optB88-vdW gives Pd2CuSn4 in R-3m a density of states within about 0.2 eV of the Fermi level of 0.378 states/eV per atom.
PBEsol predicts that orthorhombic ReFe2Si3 in Cmmm (on the lattice of MnFe2Si3) has a density of states within about 0.2 eV of the Fermi level of 0.934 states/eV per atom, a spin polarisation near the Fermi level of -5.93 %, a largest spin moment on one atom of 1.128 μB, a magnetocrystalline anisotropy (positive for an easy axis) of -0.642 meV/atom, a magnetocrystalline anisotropy per volume (positive for an easy axis) of -7.980 MJ/m³ and an orbital moment of the most magnetic element of 0.013 μB.
LDA+U gives Ba2SrScO6 in Fm-3m a density of states within about 0.2 eV of the Fermi level of 1.606 states/eV per atom.
TASK gives tetragonal TaW2Al5 in P4/mmm a density of states within about 0.2 eV of the Fermi level of 0.538 states/eV per atom.
r²SCAN+SOC gives orthorhombic TiGe3 in Cmcm (on the lattice of ScGe3) a density of states within about 0.2 eV of the Fermi level of 0.421 states/eV per atom.
r²SCAN predicts that C15 ScIr2 (on the lattice of UIr2) has a density of states within about 0.2 eV of the Fermi level of 0.736 states/eV per atom, a shear modulus (Hill average) of 82.43 GPa, a Young's modulus (Hill average) of 213.2 GPa, an elastic constant C11 of 254.2 GPa, an elastic constant C12 of 130.9 GPa and an elastic constant C44 of 100.1 GPa.
HSE06 predicts that AgGaTe2 in I4/mcm has a density of states within about 0.2 eV of the Fermi level of 0.036 states/eV per atom.
PBEsol predicts that rhombohedral LaRu2FeO6 in R3 (-1.2% biaxial strain in the (0001) plane) has a density of states within about 0.2 eV of the Fermi level of 0.521 states/eV per atom, a spin polarisation near the Fermi level of 73.60 % and a largest spin moment on one atom of 3.595 μB.